Simulation summary

We ran HSE06 on r2SCAN geometries on a Zn atom (bonded to 4 O; 3.33 Å from the defect) at an O vacancy (charge 0; the missing O was bonded to 4 Zn; nearest metals Zn at 1.7 Å, Zn at 1.8 Å, Zn at 1.9 Å, Zn at 2.1 Å and Zn at 3.2 Å) in amorphous InZnO_x (In/Zn = 1/5) (remark: such values missed their lab check; a learned potential made the glass; it may ionize in a larger cell) and found that its electric quadrupole interaction constant C_Q(⁶⁷Zn) is 33.7 MHz. We ran r2SCAN ΔSCF on r2SCAN+rVV10 geometries on a surface N atom (bonded to 3 Al, and to C of the adsorbate; 0.2 Å above the adsorbate-free surface's top heavy atom) beside intact adsorbed hexafluoroacetylacetone (enol) on bare AlN(10-10) (coverage 1.08 per nm²) (remark: its lab check passed, but had no case like this; at best metastable, as a reacted form is lower) and found that its N 1s BE (vs. E_vac of the adsorbate-free surface, one-point calibration to experiment) is 402.65 eV, its N 1s relative binding energy (substrate line set to zero) is 1.54 eV, its initial-state component of the N 1s binding energy shift with respect to the substrate line is 1.31 eV and its ΔBE_final(N 1s) vs. substrate peak is 0.23 eV. When a Vac_O center in ceria (CeO2) (net spin 0 μB at charge +2 and 1 μB at charge +1) is calculated with r2SCAN (remark: depends on the cell's size; such energies were too low in their lab check), the vertical photoionisation energy for electron release from charge state +1 is 0.27 eV and the vertical emission energy for recombination of a valence band hole with the defect in charge state +1 is 1.96 eV. When *HCOOH → *HCOO + *H on Ru(0001) predosed with oxygen to 5.9 atoms nm⁻² (1.02 nm² cell) is calculated with RPBE//rev-vdW-DF2, the activation barrier relative to the adsorbed reactant is 0.64 eV, the reverse barrier height, E_b,rev, from products at infinite separation on the surface is 0.89 eV and the coverage-induced shift of the transition-state energy from its clean-surface value, both relative to the gas phase is 0.18 eV.